DFT results

Q: What does DFT-PBEsol give for Ti substituting for Nb in Nb2CIn MAX phase [P63/mmc] (1 in 16)?
A: The DOS near E$_{F}$ (about ±0.4 eV) is 0.431 states/eV per atom.

Task: estimate the DFT (LDA) result for Si substituting for N (site 4 of 8) in GaAl7N8 [Cm] (12.5% Si).
Answer: length of lattice vector a 21.85 angstrom, unit cell dimension b 3.105 angstrom, unit-cell edge length c 5.575 angstrom, mean dopant–neighbour distance over the 4 closest atoms 2.284 angstrom and volume change per atom 10.01 %

Q: What does rev-vdW-DF2 give for an atomically thin sheet of PbSnO$_{2}$ [No. 99] (thickness of 2 layers)?
A: The energy of cleavage is 0.56 J/m2.

Q: What does rev-vdW-DF2 give for a neutral Te vacancy in SnMgSTe [R3m] (28-atom cell, from the pure elements)?
A: The E$_{form}$ is 1.53 eV.

Task: estimate the DFT-PBE result for Sr$_{2}$HfSnO$_{6}$(100) [No. 87] (film 11.5 angstroms in thickness).
Answer: electron affinity 3.33 eV

Q: What does DFT-PBEsol give for α-CsCl?
A: The ⟨ε$_{∞}$⟩ is 2.978, the mean long-wavelength refractive index is 1.726 and the double refraction (n$_{e}$ − n$_{o}$) is 0.000.
When it is measured, the electronic permittivity is 2.6 (square of refractive index) and the refractive index is 1.64 (at 589.3 nm).

Task: estimate the DFT-PBEsol result for Al5P2As3 [Cm].
Answer: minimum interatomic distance 2.374 angstrom

Task: estimate the r2SCAN0 result for a neutral missing O atom (next to 1 Cd and 3 Zn) in CdZn$_{2}$O$_{3}$ [No. 186] (periodic cell with 36 atoms).
Answer: calculated largest energy gap near the Fermi level 2.278 eV and calculated HOMO-LUMO energy gap ΔE$_{HL}$ 2.278 eV

Q: What does SevenNet-l3i5 (machine-learned potential) give for LiAgTa2O6 [R32]?
A: The Θ$_{D}$ (elastic) is 432.1 K.

Q: What does DFT-PBE give for InGa$_{2}$AlP$_{4}$(010) [No. 8] (film 5.9 angstroms in thickness)?
A: The calculated VBM–CBM gap is 0.61 eV.

Task: estimate the DFT-PBE result for a neutral C vacancy (site 1 of 2) in MgHgB4C4 [P2/m] (40-atom cell, from the pure elements) (remark: doubtful).
Answer: E$_{form}$ -0.17 eV

Task: estimate the DFT-PBEsol result for In$_{3}$Al$_{2}$P$_{2}$As$_{3}$ [No. 8].
Answer: volume per atom 24.9 Å3/atom

Task: estimate the PBE+D3(BJ) result for an atomically thin sheet of WMo$_{2}$S$_{6}$ [No. 8] (thickness of 2 layers).
Answer: energy of cleavage 0.56 J/m2

Task: estimate the DFT-PBEsol result for a Si atom occupying a P lattice site (next to 1 Al and 3 Ga) in AlInGa4P4As2 [#8] (1 of 12 replaced).
Answer: length of lattice vector a 6.856 angstrom, unit cell dimension b 11.87 angstrom, unit-cell edge length c 6.868 angstrom, mean dopant–neighbour distance over the 4 closest atoms 2.392 angstrom and volume change per atom 0.491 %

Q: What does PBEsol+D3(BJ) give for an atomically thin sheet of LiBiCl$_{4}$ [No. 12] (thickness of 3 layers)?
A: The electron affinity is 4.69 eV.

Task: estimate the DFT-PBEsol result for Sr$_{2}$Ge(010) [No. 62] (film 10.2 angstroms in thickness).
Answer: specific surface energy 0.65 J/m2